DFT results

Formula  Symmetry  Case  Functional  Result
SrNiF6  No. 166  -  DFT (PBEsol)  lowest zone-centre optic mode frequency (negative when imaginary) -41.88 1/cm
Ag2PdF3Br  No. 38  -  OFR2  volume 17.3 Å3/atom
anticotunnite lithium oxide  -  -1.2% biaxial strain in the (001) plane  vdW-DF2  strain energy per atom 1.356 meV per atom; mean in-plane stress σ∥ (positive = tensile) -2.210 GPa
TaMn4Ru  F-43m  -  DFT (PBEsol)  lowest zone-centre optic mode frequency (negative when imaginary) 110.2 1/cm
ordered HfZn0.5Cd0.5  No. 123  on the lattice of Hf2ZnIn  DFT (PBEsol)  theoretical band gap Eg 0.00 eV
Sc3AsS2Se4  Cm  +2.25% uniaxial strain along [010]  HSE03  theoretical band gap Eg 1.32 eV
Mg2Hg2STe3  Pmm2  -  DFT (PBEsol)  bulk modulus B0 41 GPa
YPbGe  Pm  -  r2SCAN+SOC  volume 25.0 Å3/atom